DFT results

crystal, functional, remark, hole barrier from the first layer into the second [eV]
ZnO/Mg0.3125Cd0.125Zn0.5625O on ZnO(0001), HSE06 + spin-orbit coupling, this method failed a lab check: barrier for holes, 0.122